Task: estimate the PBEsol result for CrNbCN (P4/mmm, #123) (+2.4% biaxial strain in (001), no Poisson relaxation).
Answer: electronic density of states near the Fermi level (within about 0.4 eV) 0.377 states/eV per atom, maximum site-projected spin moment 2.471 μB, ΔE vs. the undeformed cell 21.50 meV/atom and ⟨σ∥⟩ (tension positive) 13.90 GPa

Q: What does PBEsol give for Ca3Fe2PbO9 (P-3m1)?
A: The electronic density of states near the Fermi level (within about 0.4 eV) is 0.282 states/eV per atom, the spin polarization ratio near the Fermi energy is -60.67 % and the maximum site-projected spin moment is 2.310 μB.